amorphous HfO2 with 6.7 OH per nm², HfCl4 adsorbed on a full inhibitor layer of butanoic acid (bound by nPrCOOH + OH* → C4H7O2* + H2O; 5.0 per nm²), 1.19 nm² cell, gas at 10 Pa / transition-state theory on rev-vdW-DF2//r2SCAN+rVV10 (remark: not checked against measurements; one patch of a glass that a learned potential made; with estimated vibrations) / base-10 logarithm of the equilibrium fractional coverage of the intact adsorbate at 250 °C, without reactions -9.5